Simulation summary

Q: What does r2SCAN+rVV10 give for the band of the O-H stretch of weakly hydrogen-bonded OH bonded to Si (the lower in wavenumber of 2 such; 2 modes per cell) at the reacting site before the step O-H* + SiPh(OMe)3 → O-SiPh(OMe)2* + MeOH on α-cristobalite SiO2(101) with 4.9 single silanols per nm² (1.6 nm² cell) (remark: not checked against measurements)?
A: The infrared intensity per cell for polarization perpendicular to the surface is 37 km/mol.